First-principles data

A (110) slab of Nb$_2$WMo [F-43m] (4.5 Å thick) was studied in MGGAC, where its calculated energy band gap equals 0.0 eV.

Ni$_4$Au$_2$CuAg$_2$ [C2/m] was studied in r2SCAN, where its calculated energy band gap equals 0.0 eV.

Within HSE06, the (001) surface of Ti3Rh2Pt2 [C2/m] (12.6 Å film) is found to have a calculated energy band gap of 0.0 eV.

Within HSE06, K$_2$AgAuZrS$_4$ [C222] is found to have a calculated energy band gap of 2.4 eV.

Within HSE06, Sc3Ga2N5 [Immm] is found to have a calculated energy band gap of 2.0 eV.

ScAgP2Se6 [P-31c] was studied in HSE06+D3, where its calculated energy band gap equals 2.6 eV.

Within HISS, a (110) film of Ti4IrCu (about 8 Å thick, with Li for the outermost Cu) is found to have a calculated energy band gap of 0.0 eV.

SrMg6Al2 [P4/mmm] was studied in PBEsol, where its calculated energy band gap equals 0.0 eV.

Within PBEsol, a (10-10) slab of Hf$_2$Mn$_3$Ga [P6$_3$/mmc] (8.5 Å thick) is found to have a calculated energy band gap of 0.0 eV.

LuAg$_5$ [C2/m] was studied in SOGGA, where its calculated energy band gap equals 0.0 eV.

K$_2$MgGeS$_4$ [C2] was studied in PBEsol, where its calculated energy band gap equals 2.9 eV.

Within PBEsol, Ca3HfTi2Ir3Ga3 [Imm2] is found to have a calculated energy band gap of 0.7 eV.

Within LDA (VWN), the (110) surface of HfZrSi2 [P4/mmm] (13.3 Å film) is found to have a calculated energy band gap of 0.0 eV.

Within MS0, Ag$_2$Ga$_2$SeTe$_3$ [C2] is found to have a calculated energy band gap of 0.5 eV.

A (11-20) slab of InAu$_2$Sb [R-3m] (8.3 Å thick) was studied in HISS, where its calculated energy band gap equals 0.0 eV.

Within HSE06, Ca3IrAl3Si2 [P-62m] is found to have a calculated energy band gap of 0.0 eV.